First-principles data

| Compound | Space group | System | Theory | Result |
|---|---|---|---|---|
| HfZr$_2$NbN$_4$ | P$\bar{6}$m2, hexagonal | (11$\bar{2}$0) face, thickness t = 4.6 Å | DFT (PBEsol) | E$_{surf}$ 2.7 J m⁻² |
| lithium hydrogen sulfide (LiHS) | Pmc2$_1$, orthorhombic | antimony substitutional on sulfur (SbS) (site 1 of 2), 1 out of 8 | HSE06@PBE | theoretical largest E$_g$ near the Fermi energy 1.958 eV; theoretical energy of the lowest unoccupied state relative to the highest occupied state 1.067 eV; M$_{tot}$ per cell 1 Bohr magnetons; max. atomic spin moment m$_s$ 0.286 Bohr magnetons |